Task: estimate the HISS result for the (H_i + N_O) complex in monoclinic hafnium oxide (O sublattice position coordinated by 4 Hf atoms, mean separation 2.20 Å, total spin magnetization 1 μB (charge state -1), 0 μB (charge state -2), metastable state of the -1 defect) (remark: one charge is never the lowest (negative U); the pair isn't bound at some charges; such values missed their lab check).
Answer: relaxation energy (charge -1, from the geometry of charge -2) 1.87 eV and relaxation energy (charge -2, from the geometry of charge -1) 2.15 eV

Task: estimate the DD-r2SCAN result for As on Si's site in beta-Si3N4 in P63/m (net spin 1 μB at charge 0 and 0 μB at charge -1, in a metastable form at charge 0) (remark: it has rearranged away from the named sites; one charge is never the lowest (negative U); such values missed their lab check).
Answer: relaxation energy (charge 0, from the geometry of charge -1) 0.95 eV, Huang Rhys factor (charge 0, from the geometry of charge -1) 12, effective phonon energy (charge 0, along the 0/-1 configuration coordinate) 72 meV, relaxation energy (charge -1, from the geometry of charge 0) 1.01 eV, Huang Rhys factor (charge -1, from the geometry of charge 0) 12 and effective phonon energy (charge -1, along the 0/-1 configuration coordinate) 81 meV

Q: What does HISS give for a Pt_i center in α-quartz silica (total magnetic moment 0 μB for q = +2 and 1 μB for q = +1) (remark: a lower electronic state was found; such values missed their lab check)?
A: The relaxation energy (charge +2, from the geometry of charge +1) is 1.53 eV, the Huang Rhys factor (charge +2, from the geometry of charge +1) is 59, the effective phonon energy (charge +2, along the +2/+1 configuration coordinate) is 21 meV, the relaxation energy (charge +1, from the geometry of charge +2) is 1.98 eV, the Huang Rhys factor (charge +1, from the geometry of charge +2) is 110 and the effective phonon energy (charge +1, along the +2/+1 configuration coordinate) is 15 meV.

Task: estimate the HISS result for Be on Si's site in diamond cubic Si in Fd-3m (net spin 1 μB at charge -1 and 0 μB at charge -2) (remark: such values missed their lab check).
Answer: relaxation energy (charge -1, from the geometry of charge -2) 0.19 eV, Huang Rhys factor (charge -1, from the geometry of charge -2) 6.1, effective phonon energy (charge -1, along the -1/-2 configuration coordinate) 31 meV, relaxation energy (charge -2, from the geometry of charge -1) 0.26 eV, Huang Rhys factor (charge -2, from the geometry of charge -1) 6.3 and effective phonon energy (charge -2, along the -1/-2 configuration coordinate) 42 meV